Calculated properties

We ran HSE06@PBE on a sheet of In3GaTeSe3 (Cm) (2 layers) and found that its computed smallest direct gap is 1.636 eV.

We ran DFT-PBE on the (110) surface plane of Ni2Mn (No. 139) (5.6 Å thick) and found that its mean distance to the nearest neighbour is 2.460 Å, its distance between the film's outermost nuclei is 4.123 Å and its shortest distance between two atoms is 2.428 Å.

When a neutral Pt vacancy (VPt) (6-fold site) in HgPt2Se3 (No. 164) (simulation box of 36 atoms) is calculated with DFT (LDA), the density of states within about 0.4 eV of the Fermi level is 0.172 states/eV per atom.

When the (110) surface plane of IrRuSi2 (No. 123) (19.0 Å thick) is calculated with DFT-PBEsol, the work function is 4.88 eV.